* MnMoP<sub>2</sub> (11-20) (space group P6<sub>3</sub>/mmc), 4.8 Å film: GGA-PBEsol work function 4.77 eV
* ordered In<sub>0.5</sub>Al<sub>0.5</sub>I<sub>2</sub> (space group P2<sub>1</sub>/m), neutral V<sub>I</sub> center (site 1 of 6), 24-atom cell: r2SCAN+rVV10 net spin moment of the cell 1 μB, largest spin moment on one atom 0.223 μB
* Y<sub>2</sub>Ru<sub>3</sub>RhSi<sub>4</sub> (space group P-4m2), neutral Rh<sub>Ru</sub> center (site 3 of 3), 30-atom cell: GGA-PBEsol density of states within about 0.4 eV of the Fermi level 0.440 states/eV per atom
* KRh<sub>2</sub>P<sub>2</sub> (100) (space group I4/mmm), 7.8 Å film: WC surface energy 1.24 J/m²